DFT results

Formula & Case & Functional & Remark & Log10 of the net rate per site in s⁻¹, ignoring competing reactions (150 °C) & Log10 of the net rate per site in s⁻¹, ignoring competing reactions (250 °C) & Log10 of the net rate per site in s⁻¹, ignoring competing reactions (350 °C) \\
\hline
amorphous SiO$_2$ surface with an OH density of 4.1 nm⁻² & reaction O-H* + HfI4 → O-HfI3* + HI at a full inhibitor layer of (dimethylamino)trimethylsilane (bound by SiMe3(NMe2) + H* → SiC3H9* + C2H7N; 2.8 per nm²), less one molecule per cell,, 1.45 nm² cell, gas at 10 Pa & transition-state theory on HSE06-D3(BJ)//r²SCAN+rVV10 & not checked against measurements; one patch of a glass that a learned potential made; the slab has a lower form; with estimated vibrations & 2.9 & 2.1 & 1.5 \\